Calculated properties

ScHgKTe3 in R3m
functional: HSE06
calculated band gap: 1.33 eV